Simulation summary

Calculations on rhombohedral ordered In₀.₈Ga₀.₂Sb [R3m, #160] with SevenNet-l3i5 (machine-learned potential) yield an isotropic shear modulus μ (Hill approximation) of 12.98 GPa, a modulus of elasticity (Hill average) of 34.76 GPa, a C11 of 56.36 GPa, a C12 of 28.47 GPa, a C13 of 24.83 GPa and a C33 of 55.44 GPa.
Calculations on cubic La₄AsN₃ [Pm3̄m, #221] with GGA-PBE (remark: doubtful) yield an isotropic shear modulus μ (Hill approximation) of 57.12 GPa, a modulus of elasticity (Hill average) of 142.5 GPa, a Voigt-Reuss-Hill Poisson ratio ν_VRH of 0.247, a polycrystalline longitudinal sound velocity of 5.154 km s⁻¹, a transverse elastic wave velocity in the polycrystal of 2.986 km s⁻¹ and a Debye temperature from elastic constants of 353.2 K.
With MACE-MPA-0 (machine-learned potential), we obtain for tetragonal Li₂ZrSiO₅ [P4/nmm, #129] an isotropic shear modulus μ (Hill approximation) of 61.85 GPa, a modulus of elasticity (Hill average) of 158.7 GPa, a C11 of 230.8 GPa, a C12 of 39.44 GPa, a C13 of 93.89 GPa and a C33 of 179.6 GPa.
With GGA-PBE, we obtain for InAlO3 [R32] an isotropic shear modulus μ (Hill approximation) of 84.44 GPa, a modulus of elasticity (Hill average) of 220.2 GPa, a C11 of 331.2 GPa, a C12 of 157.4 GPa, a C13 of 108.8 GPa and a C33 of 285.2 GPa.
Calculations on ZnCuCo4S8 [F-43m] with PET-OMat-S (machine-learned potential) yield an isotropic shear modulus μ (Hill approximation) of 38.11 GPa, a modulus of elasticity (Hill average) of 101.6 GPa, a highest Γ-point phonon frequency of the simulation cell of 391.3 1/cm, a ΔE_mix vs. I41/amd CuCo₂S₄ and I41/amd ZnCo₂S₄ of -0.105 meV per atom, a Voigt-Reuss-Hill Poisson ratio ν_VRH of 0.333 and a polycrystalline longitudinal sound velocity of 5.677 km s⁻¹.
With PET-MAD-S 1.6 (machine-learned potential), we obtain for monoclinic ordered In₀.₅Ga₀.₅Sb₀.₈₇₅As₀.₁₂₅ [Pm, #6] an isotropic shear modulus μ (Hill approximation) of 24.39 GPa, a modulus of elasticity (Hill average) of 62.17 GPa, a highest Γ-point phonon frequency of the simulation cell of 218.9 1/cm, a ΔE_mix vs. R3m InGaSb₂ and R3m InGaAs₂ of 19.81 meV per atom, a Voigt-Reuss-Hill Poisson ratio ν_VRH of 0.275 and a Vickers hardness predicted by an empirical model of 3.682 GPa.
Calculations on MgZnGe2O6 [R3] with MACE-MPA-0 (machine-learned potential) yield an isotropic shear modulus μ (Hill approximation) of 72.69 GPa, a modulus of elasticity (Hill average) of 189.2 GPa, a C11 of 324.0 GPa, a C12 of 133.6 GPa, a C13 of 74.47 GPa and a C33 of 246.3 GPa.
With PET-OMAD-S+D3(BJ) (machine-learned potential), we obtain for monoclinic BiSbSeTe₂ [Pm, #6] an isotropic shear modulus μ (Hill approximation) of 20.35 GPa, a modulus of elasticity (Hill average) of 52.89 GPa and a Voigt-Reuss-Hill Poisson ratio ν_VRH of 0.300.
With MACE-MPA-0+D3(BJ) (machine-learned potential), we obtain for SnSiGe2O8 [Imm2] an isotropic shear modulus μ (Hill approximation) of 125.5 GPa, a modulus of elasticity (Hill average) of 317.6 GPa, a highest Γ-point phonon frequency of the simulation cell of 855.4 1/cm, a ΔE_mix vs. I41md SiGeO₄ and I41md SnGeO₄ of 40.09 meV per atom, a Voigt-Reuss-Hill Poisson ratio ν_VRH of 0.265 and a polycrystalline longitudinal sound velocity of 8.148 km s⁻¹.
Calculations on trigonal In₆SbP₃As₂ [P3m1, #156] with PET-OMAD-S+D3(BJ) (machine-learned potential) yield an isotropic shear modulus μ (Hill approximation) of 25.39 GPa, a modulus of elasticity (Hill average) of 66.90 GPa, a C11 of 99.43 GPa, a C12 of 44.34 GPa, a C13 of 37.74 GPa and a C33 of 112.0 GPa.
With Stillinger-Weber (force field), we obtain for Cd3HgS4 [P-43m] an isotropic shear modulus μ (Hill approximation) of 36.84 GPa, a modulus of elasticity (Hill average) of 92.44 GPa, a ΔE_mix vs. F4̄3m HgS and F4̄3m CdS of 0.048 meV per atom, a Voigt-Reuss-Hill Poisson ratio ν_VRH of 0.255, a polycrystalline longitudinal sound velocity of 4.491 km s⁻¹ and a transverse elastic wave velocity in the polycrystal of 2.576 km s⁻¹.
Calculations on monoclinic Hf₂PS₂Cl [Pm, #6] with SevenNet-l3i5+D3(BJ) (machine-learned potential) yield an isotropic shear modulus μ (Hill approximation) of 19.99 GPa and a modulus of elasticity (Hill average) of 50.87 GPa.